DFT results

When gaseous Hf(OC6H5)(CH3)Cp2 is calculated with ωB97X-D3(BJ), the dipole moment is 2.47 D.
When gaseous SbMe2F is calculated with PBE0-D3(BJ), the dipole moment is 2.71 D, the HOMO energy is -7.06 eV, the calculated HOMO-LUMO gap is 6.08 eV, the zero-point energy is 194.1 kJ/mol, the standard entropy at 298 K is 349 J/(mol K) and the harmonic wavenumber of the strongest infrared band is 593 cm-1.